Q: What does r²SCAN give for a neutral Ag-on-Mg antisite (next to 4 Ag, 3 Ga and 7 Mg) in Mg6Ag2Ga (P-3m1) (36-atom cell, from the pure elements)?
A: The ΔE<sub>f</sub> is 0.4 eV.